r2SCAN run on intermetallic HfTaCu (P4/nmm, No. 129) finished: unscreened plasma frequency = 5.13 eV, r.m.s. Fermi speed = 4.70 ×10⁵ m/s, ρλ = 9.06 ×10⁻¹⁶ Ω m², lowest Drude plasma frequency = 3.27 eV, maximum plasma energy ħω_p = 5.85 eV, ρλ along the most favorable axis = 6.96 ×10⁻¹⁶ Ω m²
r2SCAN run on Sc₄Nb₂C₃Bi₃ (C2/c, No. 15) finished: distance between the nearest niobium and carbon atoms = 2.18 Å, distance between the nearest scandium and carbon atoms = 2.30 Å, distance between the nearest scandium and bismuth atoms = 3.09 Å
r2SCAN run on PuScSn6 (P4/mmm) finished: cell volume per atom = 25.0 Å^3/atom
HSE06 run on MoTe₂ (molybdenum telluride) (P6̄m2, No. 187) finished: computed energy gap = 1.44 eV [measured: MoTe2 (2H): band gap 1.0 eV (bulk, approximate value)]
r2SCAN+U run on Ni₄P₃O₁₂ (I4̄2d, No. 122) finished: unscreened plasma frequency = 0.54 eV, r.m.s. Fermi speed = 0.52 ×10⁵ m/s, ρλ = 97.3 ×10⁻¹⁶ Ω m², lowest Drude plasma frequency = 0.49 eV, maximum plasma energy ħω_p = 0.56 eV, ρλ along the most favorable axis = 92.1 ×10⁻¹⁶ Ω m²
r2SCAN run on Na₃AuGe₄ (sodium gold germanide) (Pmmn, No. 59) finished: real permittivity ε′ at 633 nm = 4.5, imaginary relative permittivity (2nk) at 633 nm = 12
r2SCAN+rVV10 run on C₈H₈Br₂O₆ (P2₁/c, No. 14) finished: electron effective mass along b = 2.6 m_e, me* (20° from [001]) = 4.0 m_e, electron effective mass at 10° from [101] = 5.2 m_e
r2SCAN run on intermetallic Na₄Pb (I4/m, No. 87) finished: average volume of sodium atoms by Bader partitioning = 13.7 Å^3, average volume of lead atoms by Bader partitioning = 94.3 Å^3